{"compound": "V₃GaO₈", "space_group": "Cm", "method": "PBEsol+DMFT", "largest lasting moment of a d shell in the paramagnet [μB]": 1.042, "largest instantaneous moment of a d shell [μB]": 1.705}
{"compound": "L12 Fe₃Ge", "system": "+1.6% biaxial strain in the (001) plane", "method": "PBEsol+DMFT", "largest lasting moment of a d shell in the paramagnet [μB]": 1.963, "largest instantaneous moment of a d shell [μB]": 2.408}